compound	symmetry	functional	hyperbolic spectral bandwidth Δ(ħω) [eV]	⟨ε_2^inter⟩ (800–2500 nm)
YbRh₂Si₂	I4/mmm, tetragonal	r2SCAN meta-GGA	0.00	38
Ba₂Ag₃Zn₂	Cmcm, orthorhombic	r2SCAN meta-GGA	0.00	39
Th₇Co₃	P6₃mc, hexagonal	r2SCAN meta-GGA	0.00	86
Nb₇Mo₅	Cmmm, orthorhombic	r2SCAN meta-GGA	0.00	34
Sr₂Ir₅Ge₄	Fmmm, orthorhombic	r2SCAN meta-GGA	0.00	31
GdMgPt	P6̄2m, hexagonal	r2SCAN meta-GGA	0.00	38
Ac₂Rh₂I	P6̄m2, hexagonal	r2SCAN+rVV10	0.09	15
Ca₂RhGa	P2₁/m, monoclinic	r2SCAN meta-GGA	0.00	29
Ba₂AgZn₄In₃	P4̄m2, tetragonal	r2SCAN meta-GGA	0.00	35
In₁₂GaBi₃	P4/mmm, tetragonal	r2SCAN meta-GGA	0.00	83
Y3Bi2S	P-3m1	r2SCAN+rVV10	0.11	12
Mg₃Ga₂	Immm, orthorhombic	r2SCAN meta-GGA	0.00	21
Y6GaSe3S2	C2/m	r2SCAN meta-GGA	0.00	9.3
Ba4PI2Br	P2/m	r2SCAN+rVV10	0.00	5.4
Mg₄CuIn₃	P4/mmm, tetragonal	r2SCAN meta-GGA	0.00	42
AuNb₂Se₄	P3m1, trigonal	r2SCAN+rVV10	0.16	3.7